Calculations on the reaction Ru(chd)(CO)3* + O* → Ru(chd)(CO)2* + CO2* on Ru(0001) (chd: 1,3-cyclohexadiene) with harmonic transition-state theory on optB88-vdW//rev-vdW-DF2 (remark: the same calculation in rev-vdW-DF2 missed its lab check on barriers; only an estimate, as no saddle converged) yield a log10 of the forward rate constant in s⁻¹ (200 °C, per site at unit coverages) of -0.3, a log10 of the forward rate constant in s⁻¹ (300 °C, per site at unit coverages) of 2.4, a log10 of the forward rate constant in s⁻¹ (400 °C, per site at unit coverages) of 4.3 and a log10 of the backward rate constant in s⁻¹ (300 °C, per site at unit coverages) of 8.8.